Computed values

Task: estimate the rev-vdW-DF2 result for SiH3 adsorbed on Si-terminated IrSi(011) (axes b < a < c) precovered with 8.9 CH3 per nm² (A = 1.57 nm²) (remark: the layer has a lower arrangement that the search missed).
Answer: shortest interfacial Si–Ir bond, adsorbate Si to surface Ir 2.32 Å, shortest interfacial H–Ir bond, adsorbate H to surface Ir 1.70 Å and longest Si-H bond length in the adsorbate 1.75 Å